First-principles data

When Co_Ga in InGaZnO4 (IGZO) [P2/m] (Ga and Zn ordered in rows, charge 0, spin 2, about Cs symmetry, nucleus: O with 1 Co at 1.91 Å, 2 Zn at 1.98 Å and 1 Ga at 2.10 Å, 1.91 Å from the atom with the most spin) is calculated with hybrid DFT (HSE06), the ¹⁷O HFC principal value Aii (lowest in magnitude) is -7.67 MHz, the principal component of A(¹⁷O) with the second-largest magnitude is -14.9 MHz, the ¹⁷O A-tensor eigenvalue of largest magnitude is -23.7 MHz and the core correction A1c to the ¹⁷O Fermi-contact hyperfine coupling is 5.66 MHz. We ran transition-state theory on r2SCAN+rVV10 on tetrakis(dimethylamido)hafnium adsorbed on a full inhibitor layer of 2,2,6,6-tetramethyl-3,5-heptanedione (enol) (bound by Hthd + NH2* → C11H19O2* + NH3; 1.7 per nm²), less one molecule per cell, on amorphous Si3N4, surface groups: 4.3 NH2/nm² + 4.3 NH/nm² (1.16 nm² cell) (remark: not checked against measurements; one patch of a glass that a learned potential made; the reference layer relaxed to a lower form; the slab has a lower form; with estimated vibrations) and found that its Arrhenius Ea for molecular desorption at 250 °C is 0.94 eV, its log10 of the prefactor of molecular desorption in s⁻¹ at 250 °C is 19.1, its decadic logarithm of the molecular desorption rate constant in s⁻¹ at 150 °C is 7.9, its decadic logarithm of the molecular desorption rate constant in s⁻¹ at 250 °C is 10.1 and its decadic logarithm of the molecular desorption rate constant in s⁻¹ at 350 °C is 11.5. When the etch step *Ga + *NH2 + HBr(g) → *Ga-Br + NH3(g) (HBr turning NH2 into NH3) on GaN(10-10), with one NH2 on each top Ga and one H on each top N (0.99 nm² cell) is calculated with r2SCAN+rVV10, the dipole moment change Δμz per cell (z pointing out of the surface, after minus before the step, any volatile product removed) is -0.23 e Å. When thermal ALD of Al3Ti on Al-terminated Al3Ti(110) using TiBr4, Al(CH3)3 and H2 in sequence (doses: 10 Pa for 2 s then 100 Pa for 10 s then 100 Pa for 10 s, with 5 s purges) is calculated with a mean-field microkinetic model on optB88-vdW//rev-vdW-DF2 (worse than guessing on published processes) (remark: this model missed its lab check; saturation is unsure, as dense layers rebuild the surface; no growth of Al3Ti, with solid TiC favoured; that may be false, as this functional puts deposition too far uphill; not yet steady; the outcome rests on a by-product's vapour pressure, which is very unsure), the net Al GPC at 200 °C is -0.035 atoms/nm² and the net Ti GPC at 200 °C is 0.00 atoms/nm². When gaseous CaBr (name: calcium monobromide) is calculated with CCSD(T)//ωB97X-D3(BJ) (remark: not checked against measurements), the vertical ionization energy is 6.06 eV, the IE_ad is 6.03 eV, the vertical first electron affinity is 1.28 eV, the adiabatic electron affinity (AEA) is 1.36 eV and the anion VDE is 1.36 eV. We ran DD-PBE0 on the N2 interstitial in amorphous Ga2O3 (at a site beside a void where it rests at charge 0 as an N2 molecule, with N bonded to no metal, and N bonded to no metal, Fermi level at the conduction band minimum, against N2 gas) (remark: a learned potential made the glass; not checked against measurements; without dispersion; one site in one model) and found that its E^f (q = 0) is 1.46 eV. We ran optB88-vdW//r2SCAN+rVV10 on HfCl4 adsorbed on a full inhibitor layer of butanal (bound by butanal → C4H7O* + H*; 3.8 per nm²), less one molecule per cell, on clean TiSi2(001) with the C54 structure (1.57 nm² cell) (remark: not checked against measurements; the inhibitors move aside, over an unknown barrier; the slab has a lower form) and found that its molecular ΔE_ads (negative for binding) is -1.72 eV. When Ta(HBr)(NH)Br2(ads) → Ta(NH)Br2(ads) + HBr(ads) on ε-TaN(10-11) (N termination) is calculated with RPBE//rev-vdW-DF2 (remark: this method puts whole depositions too far uphill), the ΔE of reaction with adsorbates at infinite separation is -0.44 eV. We ran LAK on r2SCAN geometries on an O atom (bonded to 2 Ga and 1 Zn; 3.29 Å from the defect) at interstitial H (charge -1; as a hydroxyl; nearest metals Ga at 2.3 Å, Zn at 2.3 Å, Zn at 2.4 Å, Zn at 2.6 Å and Zn at 2.7 Å) in non-crystalline Ga-Zn oxide of metal composition Ga:Zn = 1:2 (remark: such values missed their lab check; a learned potential made the glass; metals trap two of the electrons, and in HSE06 such forms are almost never as stable as charge +1; includes a lasting rearrangement of the glass) and found that its nuclear quadrupole coupling constant C_Q of ¹⁷O is 4.77 MHz. We ran ωB97X-D3(BJ) on the Nb(CH3O)4Cl···SiH2ClOCH3 product complex formed by gas-phase ligand exchange between Nb(CH3O)5 and SiH2Cl2 (singlet) and found that its d(Nb–O) for the bond broken by the reaction is 2.20 Å, its Mayer bond order for the niobium–oxygen bond that undergoes cleavage in the reaction is 0.30, its d(Si–Cl) for the bond broken by the reaction is 3.54 Å, its Mayer bond order for the silicon–chlorine bond that undergoes cleavage in the reaction is 0.00, its niobium–chlorine distance for the bond that the reaction forms is 2.43 Å and its niobium-chlorine bond order from Mayer analysis for the bond that the reaction forms is 0.97. When a slab model of the orthorhombic Pca21 HfO2 (011) surface (free-standing, 8 cation layers) (polar axis c, with 1 × (NH2⁻ added on the positive face and H⁺ added on the negative face) per 37 Å² cell) is calculated with r2SCAN+rVV10 (remark: not checked against measurements), the mid-film polar off-centering as a proportion of bulk, measured along the bulk off-centering direction is 107 %, the mid-film cation–anion polar displacement (in-plane magnitude) is 0.218 Å and the relative cation–anion displacement at the centre of the film (positive for cations shifted towards the positive surface) is 0.219 Å. When Co at the Mo(110)/TaN(0001) coincidence interface with Ta-terminated WC-type TaN (most stable site, one solute atom per 1.05 nm², matched at 15:14 surface cells, rotated by 0.4°, TaN strained by 1.4% and -0.7%) is calculated with DFT (r2SCAN) (remark: an idealized interface, with no sites tried inside the TaN), the nearest Mo neighbour distance from the Co solute is 2.66 Å, the nearest Ta neighbour distance from the Co solute is 2.72 Å, the Bader charge of the Co solute is -0.40 e, the on-site moment of the Co solute by Hirshfeld population analysis is 1.80 μ_B and the cobalt solute atomic volume from Voronoi analysis is 15.8 Å3. We ran DFT (r2SCAN) on O on P's site next to Si on Ga's site in zinc-blende GaP [F-43m] (in its lowest form at each charge) (remark: not checked against measurements) and found that its relaxation volume ΔV_rel of the 0 charge state is -16.8 Å3, its lowest (most negative or least positive) strain derivative of the formation energy among defect orientations, (001) biaxial tension, q = 0 is 17 meV/%, its upper bound over defect orientations of the formation energy change per unit tensile biaxial strain in the (001) plane, defect charge 0 is 284 meV/%, its strain derivative of the defect formation energy for uniaxial stress along [110] (tensile strain positive), charge state 0, minimum over defect orientations is -12 meV/% and its rate of change of the formation energy with uniaxial-stress tensile strain along [110], q = 0, highest value over orientations is 161 meV/%. We ran r2SCAN (VASP) on interstitial Pt at the intrinsic stacking fault on (111) in Ge [Fd-3m] (charge 0) and found that its Bader charge of Pt at the lowest-energy site in the fault is -0.7 e, its minimum Pt–Ge separation for the most stable site within the fault is 2.492 Å, its Q_Bader(Pt), far from the fault is -0.7 e, its minimum Pt–Ge distance far from the fault plane is 2.496 Å and its V_rel (far from the fault) is 17.3 Å3. When monoclinic (P21/c) Hf0.5Zr0.5O2 with Ca on 3.12% of the cation sites, compensating vacancies on 1.56% of the O sites and uncompensated vacancies on 1.56% of the O sites (stress-free, one quasi-random Zr16Hf15CaO62 cell) is calculated with r2SCAN+rVV10, the angle between the a and c axes of the monoclinic cell (β) is 99.1 ° and the volume/cation is 34.78 Å3. When the gas-phase dissociative ionization e⁻ + Zr(NH2)2(NMe2)2 → Zr(NH2)(NMe2)2 + NH2⁺ + 2 e⁻ is calculated with PBE0-D3(BJ)//ωB97X-D3(BJ) (remark: not checked against measurements), the Eth (thermochemical, 0 K) is 15.18 eV.